rev-vdW-DF2 predicts that P2 on Ni-terminated δ-Ni$_{2}$Si(100), axes b < a < c has a shortest bond from adsorbate P to surface Ni of 2.19 Å, a shortest bond from adsorbate P to surface Si of 2.45 Å and a P-P bond length within the adsorbate of 2.28 Å.
RPBE gives PH$_{3}$ adsorbate on a clean NiSi(010) substrate, space group Pnma (No. 62, standard setting), b shortest (coverage 0.89 per nm², intact) (remark: the thin slab distorts; the surface is metastable, as it has a lower form; at best metastable, as a reacted form is lower in r2SCAN+rVV10) a shortest bond from adsorbate P to surface Ni of 2.23 Å.